cubic TlPdZrLi (space group P4̄3m) by WC (remark: doubtful: it includes the strain energy of another functional's geometry) → E_f -0.39 eV atom⁻¹
SrAuAg (space group C2/m) by PBEsol → E_f -0.50 eV atom⁻¹
orthorhombic C₃H₅N₃O₈ (space group Cmc2₁) by r2SCAN+D3(BJ) → E_f -0.29 eV atom⁻¹
MgSn2S2Se (space group I4mm) by HSE06 (remark: doubtful: it includes the strain energy of another functional's geometry) → E_f -0.68 eV atom⁻¹
cubic Al₄CuCoO₈ (space group F4̄3m) by r2SCAN+rVV10 → E_f -2.66 eV atom⁻¹
cubic AlBi₃O (space group Pm3̄m) by RPA@r2SCAN (remark: doubtful: it includes the strain energy of another functional's geometry) → E_f 0.02 eV atom⁻¹
orthorhombic Al₅NiCuCo₂Ru (space group Amm2) by HSE06 → E_f -0.55 eV atom⁻¹
HfFeGe (space group P63/mmc) by MACE-MPA-0 (machine-learned potential) → E_f -0.40 eV atom⁻¹